Computed values

| crystal | space group | method | result |
|---|---|---|---|
| CaGe$_2$NiSi | I4mm, no. 107 | PET-OMat-S (machine-learned potential) | VRH shear modulus G 34.33 GPa; E$_{VRH}$ 90.65 GPa; elastic stiffness constant C$_{11}$ 112.4 GPa; elastic stiffness constant C$_{12}$ 69.58 GPa; elastic stiffness constant C$_{13}$ 64.04 GPa; elastic stiffness constant C$_{33}$ 138.4 GPa |
| Lu$_2$MgO$_6$Sn | R$\bar{3}$, no. 148 | SevenNet-0 (machine-learned potential) | VRH shear modulus G 61.54 GPa; E$_{VRH}$ 154.6 GPa; elastic stiffness constant C$_{11}$ 227.9 GPa; elastic stiffness constant C$_{12}$ 95.68 GPa; elastic stiffness constant C$_{13}$ 46.89 GPa; elastic stiffness constant C$_{33}$ 150.9 GPa |
| ZnV2O6 | Amm2 | MACE-MPA-0 (machine-learned potential) | VRH shear modulus G 19.19 GPa; E$_{VRH}$ 52.21 GPa; VRH Poisson's ratio 0.361; polycrystalline P-wave velocity 5.357 km/s; polycrystalline transverse sound velocity 2.501 km/s; θ$_D$ from the mean sound velocity 333.9 K |
| Ta₂NbMoP₄ | P3m1 | PET-MAD-S 1.6 (machine-learned potential) | VRH shear modulus G 114.8 GPa; E$_{VRH}$ 281.8 GPa; elastic stiffness constant C$_{11}$ 271.3 GPa; elastic stiffness constant C$_{12}$ 88.61 GPa; elastic stiffness constant C$_{13}$ 124.2 GPa; elastic stiffness constant C$_{33}$ 362.6 GPa |